Compound, Symmetry, Case, Method, Remark, Lowest zone-center optical phonon frequency (negative if imaginary) [cm⁻¹]
ordered Sn₀.₅Si₀.₅C, P3m1, -, PET-OMAD-S (machine-learned potential), -, 81.24
InSc₂Y₂N₅, I4mm, -, PBEsol, -, -83.91
ordered W₀.₅Mo₀.₅N, P3m1, -, PBEsol, -, 92.45
Hf3As2S3, P-62m, -, PBE, -, 67.39
Ti₂PBr, P6̄m2, -, PBE, -, 145.6
SnPb₂Se₂Te, Imm2, -, PBEsol, -, -50.19
AgCuAs2S2, Pmn21, -, PET-OMat-S (machine-learned potential), -, 20.24
ordered SrHf₀.₅Zr₀.₅O₃, I4/m, -, MACE-MPA-0+D3(BJ) (machine-learned potential), -, -84.37
C, R-3m, "sheet, 4 layers", rev-vdW-DF2, -, -34.26
Hg5Se4Te, I-4m2, -, MACE-MPA-0 (machine-learned potential), -, 20.54
ordered Ge₀.₅SiSn₀.₅C, I4̄m2, -, MACE-MPA-0 (machine-learned potential), doubtful: it relaxed to a cell whose proportions differ from the given one's by over 8%, 104.0
Ti₅C₂N₃, C2/m, -, PET-MAD-S 1.6 (machine-learned potential), -, 203.5